DFT results

When NaAlS2 in R-3m (on the lattice of AgAlS2) is calculated with B1WC, the theoretical band gap is 2.74 eV. We ran HISS on CaSn4S5 in Immm and found that its theoretical band gap is 0.49 eV. We ran hybrid DFT (HSE06) on LaLuSi2O7 in C2 and found that its theoretical band gap is 6.41 eV. We ran HSE06+D3(BJ) on aluminium monotelluride (AlTe) in R-3m and found that its theoretical band gap is 1.27 eV. We ran HSE06+D3 on AsSeCl in P3m1 (+3% (0001) biaxial strain) and found that its theoretical band gap is 1.60 eV. When BaSrTe2 in P4/mmm (-1% uniaxial strain along [001]) is calculated with MGGAC, the theoretical band gap is 2.42 eV. When BaSrTiS4 in P21/m is calculated with DFT (LDA), the theoretical band gap is 2.10 eV. When MgCoSb in F-43m is calculated with r²SCAN-L, the theoretical band gap is 0.00 eV. When antifluorite dipotassium telluride (uniaxial [001] strain of +4.5%) is calculated with DFT (r2SCAN), the theoretical band gap is 2.48 eV. When Ca2STe in P4/mmm is calculated with DD-PBE0, the theoretical band gap is 2.82 eV. We ran r²SCAN-L on manganese metal (Mn) in R-3m (under an applied pressure of 10 GPa) and found that its theoretical band gap is 0.00 eV. Experiment gives Mn (β, P4132) at ambient pressure a band gap of 0 eV (metallic, no gap). We ran HSE03 on Al6N2P3As in P3m1 (lattice parameters set to Ga6N2P3As values) and found that its theoretical band gap is 0.19 eV. When ZnBiI in Cmcm (lattice parameters set to ZnSbI values) is calculated with r²SCAN+D3(BJ), the theoretical band gap is 0.15 eV. We ran optB88-vdW on ZnHfF6 in R-3 and found that its theoretical band gap is 6.22 eV. We ran hybrid DFT (HSE06) on Zr6PtCu in Pm-3 and found that its theoretical band gap is 0.00 eV. When VGeW in I4mm is calculated with hybrid DFT (HSE06), the theoretical band gap is 0.00 eV.